compound, space group, case, functional, remark, result
β-Ga2O3, C2/m, "Au on Ga's site, charge +1, spin 1/2, on the Ga site with 6 O at a mean 2.00 Å, about C1 symmetry, nucleus: Ga with 6 O at 1.91 to 2.15 Å, 3.13 Å from the atom with the most spin", HSE06, -, e²qQ/h for ⁶⁹Ga 9.19 MHz; electric field gradient asymmetry parameter 0.52; net spin within the atom's Voronoi cell -0.001 electrons; integrated s spin density inside the atomic PAW sphere -0.002 electrons; site-projected net spin of p character (PAW sphere) -0.001 electrons; Nd↑ − Nd↓ in the atom's PAW sphere 0.001 electrons
underdense amorphous InGaZnO4 of density 4.75 g/cm³, -, "O atom (of a hydroxyl; neighbours Ga at 2.04 Å (which has 5 O), In at 2.26 Å (5 O), In at 2.42 Å (6 O); H at 0.976 Å; 0.98 Å from the defect) at interstitial H (charge +1; as a hydroxyl; nearest metals Ga at 2.5 Å, In at 2.8 Å, In at 2.9 Å, In at 3.0 Å and In at 3.0 Å)", r2SCAN with a full core hole, such values missed their lab check; a learned potential made the glass; includes a lasting rearrangement of the glass, O K-edge XAS onset shift vs. the same atom in the defect-free structure 1.83 eV; O K-edge XAS centroid shift vs. the same atom in the defect-free structure 0.92 eV
gaseous Se(CF3)2, -, name: bis(trifluoromethyl)selenium, G0W0@ωB97X-D3(BJ)//ωB97X-D3(BJ), -, "electron binding energy of occupied level 1, numbered downward from the highest with degenerate levels taken together 10.6 eV; electron binding energy of occupied level 2, numbered downward from the highest with degenerate levels taken together 13.0 eV; electron binding energy of occupied level 3, numbered downward from the highest with degenerate levels taken together 13.6 eV; electron binding energy of occupied level 4, numbered downward from the highest with degenerate levels taken together 15.8 eV; electron binding energy of occupied level 5, numbered downward from the highest with degenerate levels taken together 16.3 eV; electron binding energy of occupied level 6, numbered downward from the highest with degenerate levels taken together 16.6 eV"
intermetallic RuTi, "Pm-3m, #221", "vacancy-assisted silicon migration, occupying the Ti lattice site, associated with a missing Ti atom", PBEsol on r2SCAN geometries, not checked against measurements; an upper bound; activation energies built on it missed their lab check, "3D migration barrier 2.71 eV; E_saddle,max (solute hops) − E_min (solute–vacancy pair) 1.92 eV"
Al2O3/Al0.25Ga0.75N(0001), -, N atom (bonded to 2 Al at 1.93 to 2.10 Å and 2 Ga at 1.93 to 1.96 Å; 3.2 Å from the defect's centre; 0.8 Å into the Al0.25Ga0.75N from the interface at the N face (000-1) of Al0.25Ga0.75N) at an N dangling bond (backed by three Al) (charge -1; 1.3 Å into the Al0.25Ga0.75N from the interface at the N face (000-1) of Al0.25Ga0.75N) in a stack, PBEsol ΔSCF on HSE06 geometries, atoms' shifts narrowly missed their lab check; one small model of the interface; the glass has partly ordered, "N 1s XPS chemical shift relative to the average binding energy inside defect-free Al0.25Ga0.75N -0.67 eV; N 1s binding energy shift due to initial-state effects, relative to the line averaged over the Al0.25Ga0.75N interior before the defect is introduced -0.72 eV; screening part of ΔBE(N 1s) vs. avg. BE inside defect-free Al0.25Ga0.75N 0.05 eV"
"SiH3CH3(ads) → SiH2CH3(ads) + H(ads) on Si-terminated NbSi2(10-12), CH3-precovered at 7.8 nm⁻²", -, supercell area of 1.53 nm², harmonic transition-state theory on r2SCAN+rVV10//rev-vdW-DF2, "the same calculation in rev-vdW-DF2 missed its lab check on clean surfaces' barriers; the surface itself rearranges; the layer rearranges into a higher form than its reference, and a lower one may exist; an adsorbed state may be short-lived; the barrier may be far too high, as the path may not begin at the reactant's lowest pose; may include a further rebuilding of the surface", "log₁₀(k_−1/s⁻¹), reverse step, per site with θ = 1 for each reacting adsorbate, T = 300 °C 9.1"
"SiH3CH3* → CH3* + SiH3* on I-precovered, Si-terminated TaSi2(10-12) (6.5 I/nm²)", -, supercell area of 1.53 nm², harmonic transition-state theory on rev-vdW-DF2, "this method missed its lab check on clean surfaces' barriers; the surface itself rearranges; an adsorbed state may be short-lived; the barrier may be far too high, as the path may not begin at the reactant's lowest pose; the search may have missed a lower arrangement of the layer; only an estimate, as no saddle converged", log10(kf/s⁻¹) at 200 °C -10.1; log10(kf/s⁻¹) at 300 °C -6.7; log10(kf/s⁻¹) at 400 °C -4.3
β-Si3N4(0001) with 6.0 NH2/nm² and 6.0 NH/nm², -, "band of the wag of NH2 bonded to Hf and Si (the 3rd highest in wavenumber of 3 such; one mode per cell) at the reacting site before the step N-HfCl3* + N2H4 → N-HfCl2(NHNH2)* + HCl (earlier: HfCl4 binds at N-H and loses Cl as HCl), 1.5 nm² surface cell", PBEsol, "not checked against measurements; less sure, as it couples to atoms that were held; rough, from few k-points", IR band intensity per simulation cell (sum over both field directions parallel to the surface) 160 km/mol
reaction Ni(iPr-amd)2(g) + 2 SiH4(g) → NiSi2(s) + 2 CH3CH(CH3)NCHCH3(g) + 2 CH3CHCH2(g) + H2(g) + 2 NH3(g), -, "iPr-amd: N,N'-diisopropylacetamidinate", optB88-vdW//rev-vdW-DF2, "this method missed its lab check, putting depositions too far uphill", "reaction energy without zero-point or thermal corrections -1.24 eV; free energy change of the reaction at 200 °C, 1 bar of each gas -4.36 eV; free energy change of the reaction at 300 °C, 1 bar of each gas -5.04 eV; free energy change of the reaction at 400 °C, 1 bar of each gas -5.70 eV"
aqueous H2O2 with HCl oxidizing the Ge-Ge bond of the germanium model cluster GeH(OH)2-GeH3, -, "+3 explicit H2O, [preassociated etchant] = 1 M, stepwise oxidation", ωB97M-V/SMD//B3LYP-D4, "this method missed its lab check; the change with temperature is unreliable; B3LYP-D4 and ωB97M-V disagree, so the saddle may be misplaced; probably too high, as this functional overestimates saddles with a long O-O bond; ωB97M-V's barriers for Ge and SiGe are far above those from measured etch rates", Gibbs energy of activation at 80 °C taken as the largest increase from the reactants or any preceding minimum 151.7 kJ mol⁻¹; decadic logarithm of the Eyring–Polanyi rate per bond in s⁻¹ at 80 °C with the pre-formed etchant complex at 1 mol dm⁻³ -9.6
single Cr atom adsorbed on monolayer 1T-SnS2, -, -, transition-state theory on r2SCAN+rVV10, this method missed its lab check on barriers; may depend on the cell and k-mesh, single-path hopping rate in the most favourable direction at 25 °C 1.1e-08 s⁻¹; single-path hopping rate in the most favourable direction at 100 °C 0.00019 s⁻¹; single-path hopping rate in the most favourable direction at 250 °C 13 s⁻¹; single-path hopping rate in the most favourable direction at 400 °C 6000 s⁻¹
"aqueous conversion of [Cd(SO4)(OH)(H2O)3]⁻ (trigonal bipyramidal, singlet, ligand bound by 1 sulfuryl O) to [Cd(SO4)(OH)(H2O)4]⁻ (octahedral, singlet, ligand bound by 1 sulfuryl O)", -, "balanced by liquid water; ligand, in any protonation state: sulfate", ωB97M-V/SMD//B3LYP-D4 with 12 explicit outer waters and a learned potential's vibrations, not checked against measurements; unsure by about 10 kJ/mol, standard Gibbs energy change at 25 °C 15.0 kJ mol⁻¹